First-principles data

When O interstitial in a TiN(001)/monoclinic HfO2(010)/TiN(001) stack containing 3.7 additional O per nm² (2.0 Å from the terminating plane of the electrode at interface 2, density per area 9.4×10¹³ cm⁻²) is calculated with DFT-HSE06 (remark: one site in one model), the number of Bader electrons that the electrode gains from the defect is -1.04 and the Bader charge of the O atom is -1.34 e.
We ran DFT-r2SCAN on interstitial O in a stack of orthorhombic Hf0.5Zr0.5O2 between TiN(111) electrodes (1.4 Å from the terminating plane of the electrode at interface 1, density per area 6.3×10¹³ cm⁻²) (remark: one site in one model) and found that its number of Bader electrons that the electrode gains from the defect is -0.77, its length of the O atom's shortest bond, to Ti is 2.2 Å and its Bader charge of the O atom is -1.45 e.
We ran DFT-HSE06 on Cl replacing O in the TaN(001) / a-HfO2 / TaN(001) stack (2.0 Å from the outermost electrode layer at interface 1, site with 3 Hf + 1 Ta nearest neighbours, areal density 8.0×10¹³ cm⁻²) (remark: one site in one model) and found that its number of Bader electrons that the electrode gains from the defect is 0.36 and its Bader charge of the Cl atom is -0.73 e.
We ran DFT-PBEsol on C on O's site in a stack of monoclinic HfO2(010) between W(110) electrodes with 5.6 more O per nm² (1.5 Å from the electrode's outer plane at interface 1, at a site bonded to 2 Hf + 2 W, 9.4×10¹³ per cm²) (remark: one site in one model) and found that its number of Bader electrons that the electrode gains from the defect is -0.38 and its Bader charge of the C atom is -1.53 e.
We ran DFT-PBEsol on interstitial O in a stack of monoclinic HfO2(010) between Pt(111) electrodes (1.9 Å from the electrode's outer plane at interface 1, 9.4×10¹³ per cm²) (remark: one site in one model) and found that its number of Bader electrons that the electrode gains from the defect is -0.84 and its Bader charge of the O atom is -1.11 e.
We ran LAK on TiN(001)/m-ZrO2(010)/TiN(001) stack with an interstitial F (1.9 Å from the terminating plane of the electrode at interface 1, density per area 9.2×10¹³ cm⁻²) (remark: one site in one model; the defect moves or rebonds away from this site) and found that its number of Bader electrons that the electrode gains from the defect is -0.42 and its Bader charge of the F atom is -0.81 e.